Im-3m Ta(110) on R-3m B(10-11)
functional: r2SCAN+rVV10
shortest distance across: 2.12 Å
interface dipole: 0.54 eV

Cmcm NbB(010)/P2_1/c HfO2(11-1)
functional: r2SCAN+rVV10
shortest distance across: 2.16 Å
interface dipole: 0.09 eV

P63/mmc Zr(0001) on P-3m1 Li2CeN2(0001)
functional: r2SCAN+rVV10
shortest distance across: 2.07 Å
interface dipole: 2.87 eV

I4/mcm CuAl2(110)/C2/m As2Te3(100)
functional: r2SCAN+rVV10
shortest distance across: 2.44 Å
interface dipole: 0.10 eV

Pnma PtSi(101) on I41/amd HfSiO4(101)
functional: r2SCAN+rVV10
shortest distance across: 1.70 Å
interface dipole: 0.78 eV

P6_422 TaSi2(0001)/Pnma BaCu2S2(001)
functional: r2SCAN+rVV10
shortest distance across: 2.26 Å
interface dipole: -1.03 eV

I-4 Ti3Ge(110)/F-43m ZnTe(110)
functional: r2SCAN+rVV10
shortest distance across: 2.65 Å
interface dipole: -0.86 eV

Pm-3n Nb3Sn(100) on P41212 SiO2(001)
functional: r2SCAN+rVV10
shortest distance across: 1.98 Å

R32 Ni3Se2(01-12)/P6_3/mmc BaAgP(10-10)
functional: r2SCAN+rVV10
shortest distance across: 2.20 Å
interface dipole: 1.32 eV

Cmcm TaB(010)/R3m BaTiO3(11-20)
functional: r2SCAN+rVV10
shortest distance across: 1.90 Å
interface dipole: 0.89 eV

I4/mcm Ta2Ni(211)/Pnma SnSe(100)
functional: r2SCAN+rVV10
shortest distance across: 2.30 Å
interface dipole: 0.73 eV

Cmcm BaPd(010)/I4_1/a NbO2(101)
functional: r2SCAN+rVV10
shortest distance across: 2.58 Å
interface dipole: -1.37 eV